Calculated properties

formula, case, functional, remark, initial-state In 1s binding-energy shift (relative to its element's mean in the defect-free film) [eV], initial-state In 1s binding-energy shift (relative to the same atom without the defect) [eV]
non-crystalline InGaZnO4, "In atom (bonded to 6 O; 3.75 Å from the defect) at an O vacancy (charge 0; the missing O was bonded to 3 In and 1 Ga; nearest metals Ga at 1.8 Å, In at 2.0 Å, In at 2.3 Å, In at 2.6 Å and Ga at 3.6 Å)", DFT (r2SCAN), not checked against measurements; a learned potential made the glass; it may ionize in a larger cell; with the core hole its sign may differ, -0.10, -0.02